DFT results

AB-type thermal ALD of PtSi (A = Pt(CH$_3$)$_2$(CO)$_2$, B = SiH$_4$) on Si-terminated PtSi(011) (cell axes b < a < c), doses: 10 Pa for 2 s then 100 Pa for 10 s, with 5 s purges; a mean-field microkinetic model on r²SCAN+rVV10//rev-vdW-DF2 (worse than guessing on published processes) (remark: this model missed its lab check; growth from the precursor alone may be false; the model has no sink for the precursor's carbon, so any that stays limits growth; saturation is unsure, as dense layers rebuild the surface; unlimited, CVD-like growth from an endless supply of gas, with solid C favoured); net growth per cycle of platinum at a deposition temperature of 300 °C: 2.5 atoms/nm²; net growth per cycle of silicon at a deposition temperature of 300 °C: 2.5 atoms/nm²; net growth per cycle of platinum at a deposition temperature of 400 °C: 13 atoms/nm²; net growth per cycle of silicon at a deposition temperature of 400 °C: 13 atoms/nm²